Computed values

With GGA-PBE, we obtain for CdAlGaSe4 (C2) (remark: doubtful: it includes the strain energy of another functional's geometry) a mixing enthalpy with respect to I-4 CdGa2Se4 and I-4 CdAl2Se4 of 0.410 meV atom⁻¹.